Task: estimate the HSE06 result for the In_Hf-V_O complex in monoclinic hafnium oxide (on the O site with 3 Hf neighbours at a mean 2.08 Å, net spin 1 μB at charge 0 and 0 μB at charge -1) (remark: one charge is never the lowest (negative U); one vibration describes it poorly; the host also self-traps holes; such values missed their lab check).
Answer: luminescence band width at 0 K for capture of a hole by the defect with charge -1 0.46 eV